CaRuBN (P4/nmm), substitutional Ir on the Ru site (Ir$_\text{Ru}$), 25% Ir
functional: LDA
density of states within about 0.4 eV of the Fermi energy: 0.476 states/eV per atom

ordered Ta$_{1.5}$Nb$_{0.5}$V$_3$Si$_3$ (Amm2), substitutional Pb on the vanadium site (Pb$_\text{V}$) (14-fold site), 8.33% Pb
functional: optB88-vdW
density of states within about 0.4 eV of the Fermi energy: 0.734 states/eV per atom

TaRuRh2 (P4/mmm), neutral H interstitial, 32-atom cell
functional: HSE12s
density of states within about 0.4 eV of the Fermi energy: 0.429 states/eV per atom

ordered Hf$_{0.5}$Zr$_{0.25}$Ti$_{0.25}$Se$_2$ (P3m1), neutral F in an interstitial position (F$_\text{i}$), 36-atom cell
functional: rVV10
density of states within about 0.4 eV of the Fermi energy: 0.280 states/eV per atom